DFT results

r²SCAN run on Cd5ZnO6 (C2/m) finished: atomic volume = 12 A^3/atom
r²SCAN run on Ru5Ir3 (Pmm2) finished: atomic volume = 14 A^3/atom
r²SCAN+rVV10 run on KSmSe2 (R-3m) finished: atomic volume = 30 A^3/atom
r²SCAN+rVV10 run on BaAgSF (P4/nmm) finished: atomic volume = 21 A^3/atom
HSE06 run on SrAlSiN3 (Cc) finished: atomic volume = 12 A^3/atom
r²SCAN run on V3MoRu2 (P-3m1) finished: atomic volume = 14 A^3/atom
r²SCAN run on Sr2PtCu (P21/m) finished: atomic volume = 27 A^3/atom
r²SCAN+rVV10 run on Ti3InO (Cmcm) finished: atomic volume = 15 A^3/atom
r²SCAN run on DyRhGe (Pnma) finished: atomic volume = 19 A^3/atom
HSE06 run on orthorhombic TbCrO3 finished: atomic volume = 11 A^3/atom
r²SCAN+rVV10 run on Rb2SbBr5 (I4mm) finished: atomic volume = 36 A^3/atom
r²SCAN run on NaBC (P63/mmc) finished: atomic volume = 9 A^3/atom
HSE06+D3 run on Ge3As2Se6 (R-3m) finished: atomic volume = 21 A^3/atom
r²SCAN run on Y6Te5Se (C2/m) finished: atomic volume = 29 A^3/atom
r²SCANh run on Mg8HgCd3Zn4S16 (I-4m2) finished: atomic volume = 22 A^3/atom
r²SCAN+D4 run on AlGeTe (R-3m) finished: atomic volume = 28 A^3/atom